[r²SCAN] CuNdSrS₃ (Pnma, No. 62), (1 0 1) surface, terminated by Cu over S and S (remark: 4f levels left out): height of occupied surface states above the valence-band maximum (VBM) = 0.92 eV, azimuthally averaged tensile surface stress = 0.2 N/m
[r²SCAN] Mo₂YCsO₈ (P2/c, No. 13), (1 0 1) surface, terminated by O over O and 2 O: height of occupied surface states above the valence-band maximum (VBM) = 0.29 eV, azimuthally averaged tensile surface stress = 0.4 N/m
[r2SCAN+rVV10] CuLaBaTe₃ (Pnma, No. 62), (0 0 1) surface, terminated by Ba over Te: height of occupied surface states above the valence-band maximum (VBM) = 0.13 eV, azimuthally averaged tensile surface stress = -0.5 N/m
[r²SCAN] mazorite (Ba₃P₂O₈), (011̄2) surface, terminated by BaO over O: height of occupied surface states above the valence-band maximum (VBM) = 0.68 eV, azimuthally averaged tensile surface stress = 1.7 N/m
[r²SCAN] Cu₂UO₁₀P₂ (C2/m, No. 12), (2 0 1̄) surface, terminated by O over P, 2 O and O: height of occupied surface states above the valence-band maximum (VBM) = 1.24 eV, azimuthally averaged tensile surface stress = 0.6 N/m
[r2SCAN+U] MnNa₆O₄ (P6₃mc, No. 186), (112̄0) surface, terminated by Na (out of NaO) over O (out of NaO) and Na: height of occupied surface states above the valence-band maximum (VBM) = 0.24 eV, lowest empty surface level below the bottom of the conduction band = 0.47 eV, azimuthally averaged tensile surface stress = 0.1 N/m
[r²SCAN] AlAgSe₂ (R3̄m, No. 166), (011̄5) surface, terminated by half a layer of Ag over Se: height of occupied surface states above the valence-band maximum (VBM) = 0.12 eV, azimuthally averaged tensile surface stress = 0.9 N/m
[r2SCAN+U] GaV2O5 (C2/c), (001) surface, ending in half a plane of V over O: height of occupied surface states above the valence-band maximum (VBM) = 0.37 eV, azimuthally averaged tensile surface stress = -0.6 N/m
[r2SCAN+rVV10] InYBa₂Se₅ (Cmc2₁, No. 36), (1 0 0) surface, terminated by InYBa2Se5 over InYBa2Se5: height of occupied surface states above the valence-band maximum (VBM) = 0.24 eV, azimuthally averaged tensile surface stress = 0.0 N/m
[r²SCAN] CaAsO₃ (P1̄, No. 2), (0 0 1) surface, terminated by AsO₂ over As: height of occupied surface states above the valence-band maximum (VBM) = 0.35 eV, azimuthally averaged tensile surface stress = 1.0 N/m
[r2SCAN+U] BiMnO₅As (P1̄, No. 2), (0 1 0) surface, terminated by half a layer of O over half a layer of Bi, half a layer of Bi, half a layer of O and O: height of occupied surface states above the valence-band maximum (VBM) = 0.12 eV, lowest empty surface level below the bottom of the conduction band = 0.36 eV, azimuthally averaged tensile surface stress = 0.9 N/m
[r2SCAN+U] NaFeF3 (Cmcm), (011) surface, ending in F over F and F: height of occupied surface states above the valence-band maximum (VBM) = 1.18 eV, lowest empty surface level below the bottom of the conduction band = 0.90 eV, azimuthally averaged tensile surface stress = 0.3 N/m
[r2SCAN+U] ilmenite-type MnZnO₃, (101̄7) surface, terminated by O over ZnO and Mn: height of occupied surface states above the valence-band maximum (VBM) = 0.44 eV, lowest empty surface level below the bottom of the conduction band = 0.41 eV, azimuthally averaged tensile surface stress = 1.4 N/m
[r²SCAN] InF₃ (R3̄c, No. 167), (0001) surface, terminated by half a layer of F over In: height of occupied surface states above the valence-band maximum (VBM) = 1.35 eV, azimuthally averaged tensile surface stress = 0.6 N/m
[r²SCAN] scheelite ZrGeO₄, (1 0 1) surface, terminated by ZrO over O: height of occupied surface states above the valence-band maximum (VBM) = 0.46 eV, azimuthally averaged tensile surface stress = 1.0 N/m
[r²SCAN] double perovskite MoZnSr₂O₆ (I4/m, No. 87), (1 0 0) surface, terminated by O over O: height of occupied surface states above the valence-band maximum (VBM) = 0.47 eV, azimuthally averaged tensile surface stress = 0.8 N/m